Computed values

* Na2MnSnCl6 (space group R3), on the lattice of Na2MnSnBr6: GGA-PBEsol maximum site-projected spin moment 4.431 Bohr magnetons
* Mo2RuAl3 (space group P63/mmc), on the lattice of Nb2RuAl3: r²SCAN phonon-limited in-plane resistivity ρab at 300 K 83.18 μΩ·cm, 300 K lattice-scattering resistivity along c 66.13 μΩ·cm, λ 0.638, electron mean free path at 300 K 2.288 nm
* In3Al2As5 (space group R3m): SCAN+rVV10 volume 26 Å^3/atom
* magnesium zinc telluride (MgZn₄Te₅) (space group I4̄, No. 82): r²SCAN volume 30 Å^3/atom
* Cs₂K₂Cd₄As₃P (space group Cm, No. 8): r²SCAN+D3(BJ)-ATM volume 31 Å^3/atom
* Sc₂Si₂S₇ (space group C2/m, No. 12): MACE-MPA-0 (machine-learned potential) volume 23 Å^3/atom
* yttrium aluminum germanide (Y₃Al₄Ge₂) (space group P6̄2m, No. 189): HSE D(E) averaged from about 0.2 eV below to about 0.2 eV above EF 0.354 states/eV per atom
* ZnMoO₄ (zinc molybdenum oxide) (space group I4₁/a, No. 88), P = 12 GPa: GLLB-SC calculated E_gap 2.9 eV [expt.: ZnMoO4 (wolframite, P2/c) at ambient pressure: band gap = 3.22 eV]
* hexagonal InGaO₃ (space group P6₃/mmc, No. 194), uniaxial ε_[112̄0] = -2.25%, ε⊥ = 0: r²SCAN+D4 calculated lowest direct band-gap energy E_dir 2.715 eV [expt.: unstrained InGaO3 (β-Ga2O3 type, C2/m): band gap = 3.3 eV (approximate)]
* CaZnSbH (space group P3m1): r²SCAN low-frequency dielectric constant 21
* strontium palladium fluoride (SrPdF₆) (space group R3̄m, No. 166): GGA-PBEsol (remark: without LO-TO splitting) highest optical phonon frequency at Γ 578 cm^-1
* CaPd₂AsP₃ (space group Imm2, No. 44): HSE formation energy from the elements -0.6 eV atom⁻¹
* cubic indium mononitride: mBJ calculated E_gap 0.6 eV [expt.: band gap = 0.61 eV (zincblende, direct)]
* Y₂Se₃ (diyttrium triselenide) (space group R3̄c, No. 167): r²SCAN volume 29 Å^3/atom
* aluminum indium sulfide (Al₃InS₆) (space group R3, No. 146): GGA-PBEsol frequency of the lowest Γ-point optical mode (negative values denote imaginary frequencies) 101.7 cm^-1, relative permittivity εr (electronic contribution, averaged over directions) 7.894, long-wavelength refractive index n∞ averaged over polarisation directions 2.809, birefringence Δn (ne − no) 0.014
* rocksalt magnesium selenide (space group Fm3̄m, No. 225), +2.4% uniaxial strain parallel to [001]: r²SCAN+D3(BJ) calculated E_gap 2.4 eV [expt.: unstrained MgSe (zincblende, F-43m): band gap = 4.0 eV]